First-principles data

Q: What does r²SCAN+rVV10 give for (TiO2)0.857(La2O3)0.143 glass (remark: a learned potential made the glass)?
A: The specific heat capacity in the harmonic approximation at 500 K is 0.633 J/(g K) and the specific heat capacity in the harmonic approximation at 600 K is 0.655 J/(g K).

Task: estimate the r2SCAN result for amorphous Ni50Ta30B20 (remark: a learned potential made the glass).
Answer: specific heat capacity in the harmonic approximation at 100 K 0.146 J/(g K), specific heat capacity in the harmonic approximation at 150 K 0.194 J/(g K), specific heat capacity in the harmonic approximation at 200 K 0.223 J/(g K), specific heat capacity in the harmonic approximation at 250 K 0.241 J/(g K), specific heat capacity in the harmonic approximation at 300 K 0.253 J/(g K) and specific heat capacity in the harmonic approximation at 400 K 0.267 J/(g K)

Q: What does r²SCAN+rVV10 give for In2O3–ZnO glass (48.1 mol% In2O3, 51.9 mol% ZnO) (remark: a learned potential made the glass)?
A: The specific heat capacity in the harmonic approximation at 500 K is 0.448 J/(g K) and the specific heat capacity in the harmonic approximation at 600 K is 0.460 J/(g K).

Q: What does r²SCAN+rVV10 give for Ge17As10Te73 glass (at.%) (remark: a learned potential made the glass)?
A: The specific heat capacity in the harmonic approximation at 500 K is 0.218 J/(g K) and the specific heat capacity in the harmonic approximation at 600 K is 0.219 J/(g K).

Q: What does r²SCAN+rVV10 give for (Nb2O5)0.307(TiO2)0.497(SiO2)0.196 glass (remark: a learned potential made the glass)?
A: The specific heat capacity in the harmonic approximation at 100 K is 0.221 J/(g K), the specific heat capacity in the harmonic approximation at 150 K is 0.341 J/(g K), the specific heat capacity in the harmonic approximation at 200 K is 0.436 J/(g K), the specific heat capacity in the harmonic approximation at 250 K is 0.509 J/(g K), the specific heat capacity in the harmonic approximation at 300 K is 0.564 J/(g K) and the specific heat capacity in the harmonic approximation at 400 K is 0.640 J/(g K).

Task: estimate the r²SCAN+rVV10 result for B48N44H8 glass (2.924 g/cm3) (remark: a learned potential made the glass).
Answer: specific heat capacity in the harmonic approximation at 500 K 1.37 J/(g K) and specific heat capacity in the harmonic approximation at 600 K 1.54 J/(g K)

Q: What does r²SCAN+rVV10 give for amorphous C61Si26N13 at 2.732 g/cm³ (remark: a learned potential made the glass)?
A: The specific heat capacity in the harmonic approximation at 500 K is 1.07 J/(g K) and the specific heat capacity in the harmonic approximation at 600 K is 1.18 J/(g K).

Task: estimate the r²SCAN+rVV10 result for C55Si33N12 glass (2.682 g/cm3) (remark: a learned potential made the glass).
Answer: specific heat capacity in the harmonic approximation at 100 K 0.164 J/(g K), specific heat capacity in the harmonic approximation at 150 K 0.328 J/(g K), specific heat capacity in the harmonic approximation at 200 K 0.487 J/(g K), specific heat capacity in the harmonic approximation at 250 K 0.629 J/(g K), specific heat capacity in the harmonic approximation at 300 K 0.749 J/(g K) and specific heat capacity in the harmonic approximation at 400 K 0.934 J/(g K)

Q: What does r²SCAN+rVV10 give for Si72H23N5 glass (2.195 g/cm3) (remark: a learned potential made the glass)?
A: The specific heat capacity in the harmonic approximation at 100 K is 0.302 J/(g K), the specific heat capacity in the harmonic approximation at 150 K is 0.475 J/(g K), the specific heat capacity in the harmonic approximation at 200 K is 0.615 J/(g K), the specific heat capacity in the harmonic approximation at 250 K is 0.722 J/(g K), the specific heat capacity in the harmonic approximation at 300 K is 0.800 J/(g K) and the specific heat capacity in the harmonic approximation at 400 K is 0.904 J/(g K).

Task: estimate the r2SCAN result for Fe56Ni27B17 glass (at.%) (remark: a learned potential made the glass).
Answer: specific heat capacity in the harmonic approximation at 100 K 0.237 J/(g K), specific heat capacity in the harmonic approximation at 150 K 0.332 J/(g K), specific heat capacity in the harmonic approximation at 200 K 0.388 J/(g K), specific heat capacity in the harmonic approximation at 250 K 0.421 J/(g K), specific heat capacity in the harmonic approximation at 300 K 0.443 J/(g K) and specific heat capacity in the harmonic approximation at 400 K 0.468 J/(g K)

Task: estimate the r²SCAN+rVV10 result for (TiO2)0.588(Ta2O5)0.176(ZrO2)0.235 glass (remark: a learned potential made the glass).
Answer: specific heat capacity in the harmonic approximation at 500 K 0.528 J/(g K) and specific heat capacity in the harmonic approximation at 600 K 0.547 J/(g K)

Task: estimate the r²SCAN+rVV10 result for amorphous Si71P15Al14 oxide (remark: a learned potential made the glass; the cells have voids).
Answer: specific heat capacity in the harmonic approximation at 500 K 0.969 J/(g K) and specific heat capacity in the harmonic approximation at 600 K 1.03 J/(g K)

Task: estimate the r²SCAN+rVV10 result for Ge15Te10Se75 glass (at.%) (remark: a learned potential made the glass).
Answer: specific heat capacity in the harmonic approximation at 100 K 0.214 J/(g K), specific heat capacity in the harmonic approximation at 150 K 0.252 J/(g K), specific heat capacity in the harmonic approximation at 200 K 0.270 J/(g K), specific heat capacity in the harmonic approximation at 250 K 0.280 J/(g K), specific heat capacity in the harmonic approximation at 300 K 0.286 J/(g K) and specific heat capacity in the harmonic approximation at 400 K 0.292 J/(g K)

Task: estimate the r²SCAN+rVV10 result for (HfO2)0.646(Al2O3)0.116(Nb2O5)0.104(ZrO2)0.134 glass (remark: a learned potential made the glass).
Answer: specific heat capacity in the harmonic approximation at 100 K 0.136 J/(g K), specific heat capacity in the harmonic approximation at 150 K 0.210 J/(g K), specific heat capacity in the harmonic approximation at 200 K 0.269 J/(g K), specific heat capacity in the harmonic approximation at 250 K 0.314 J/(g K), specific heat capacity in the harmonic approximation at 300 K 0.347 J/(g K) and specific heat capacity in the harmonic approximation at 400 K 0.391 J/(g K)

Q: What does r2SCAN give for Fe62Cr20B18 glass (at.%) (remark: a learned potential made the glass)?
A: The specific heat capacity in the harmonic approximation at 500 K is 0.503 J/(g K) and the specific heat capacity in the harmonic approximation at 600 K is 0.511 J/(g K).

Task: estimate the r²SCAN+rVV10 result for amorphous Si92B8 oxide (remark: a learned potential made the glass; the cells have voids).
Answer: specific heat capacity in the harmonic approximation at 500 K 0.982 J/(g K) and specific heat capacity in the harmonic approximation at 600 K 1.05 J/(g K)

Task: estimate the r2SCAN result for Fe68Nb12Co8B12 glass (at.%) (remark: a learned potential made the glass).
Answer: specific heat capacity in the harmonic approximation at 500 K 0.432 J/(g K) and specific heat capacity in the harmonic approximation at 600 K 0.438 J/(g K)

Task: estimate the r²SCAN+rVV10 result for amorphous As23Te41Se36 (remark: a learned potential made the glass).
Answer: specific heat capacity in the harmonic approximation at 500 K 0.251 J/(g K) and specific heat capacity in the harmonic approximation at 600 K 0.252 J/(g K)

Task: estimate the r²SCAN+rVV10 result for amorphous Si59Sr33Ca8 oxide (remark: a learned potential made the glass).
Answer: specific heat capacity in the harmonic approximation at 500 K 0.725 J/(g K) and specific heat capacity in the harmonic approximation at 600 K 0.761 J/(g K)

Q: What does r²SCAN+rVV10 give for (Al2O3)0.51(B2O3)0.49 glass (remark: a learned potential made the glass)?
A: The specific heat capacity in the harmonic approximation at 100 K is 0.273 J/(g K), the specific heat capacity in the harmonic approximation at 150 K is 0.443 J/(g K), the specific heat capacity in the harmonic approximation at 200 K is 0.594 J/(g K), the specific heat capacity in the harmonic approximation at 250 K is 0.724 J/(g K), the specific heat capacity in the harmonic approximation at 300 K is 0.832 J/(g K) and the specific heat capacity in the harmonic approximation at 400 K is 0.997 J/(g K).

Task: estimate the r²SCAN+rVV10 result for amorphous Si45Te55 (remark: a learned potential made the glass).
Answer: specific heat capacity in the harmonic approximation at 100 K 0.180 J/(g K), specific heat capacity in the harmonic approximation at 150 K 0.220 J/(g K), specific heat capacity in the harmonic approximation at 200 K 0.246 J/(g K), specific heat capacity in the harmonic approximation at 250 K 0.262 J/(g K), specific heat capacity in the harmonic approximation at 300 K 0.272 J/(g K) and specific heat capacity in the harmonic approximation at 400 K 0.284 J/(g K)

Q: What does r²SCAN+rVV10 give for C69B16Si15 glass (2.917 g/cm3) (remark: a learned potential made the glass)?
A: The specific heat capacity in the harmonic approximation at 500 K is 1.20 J/(g K) and the specific heat capacity in the harmonic approximation at 600 K is 1.33 J/(g K).

Task: estimate the r2SCAN result for Fe73Hf9P18 glass (at.%) (remark: a learned potential made the glass).
Answer: specific heat capacity in the harmonic approximation at 100 K 0.213 J/(g K), specific heat capacity in the harmonic approximation at 150 K 0.287 J/(g K), specific heat capacity in the harmonic approximation at 200 K 0.327 J/(g K), specific heat capacity in the harmonic approximation at 250 K 0.350 J/(g K), specific heat capacity in the harmonic approximation at 300 K 0.363 J/(g K) and specific heat capacity in the harmonic approximation at 400 K 0.378 J/(g K)

Q: What does r²SCAN+rVV10 give for (HfO2)0.804(TiO2)0.138(Al2O3)0.058 glass (remark: a learned potential made the glass)?
A: The specific heat capacity in the harmonic approximation at 500 K is 0.369 J/(g K) and the specific heat capacity in the harmonic approximation at 600 K is 0.382 J/(g K).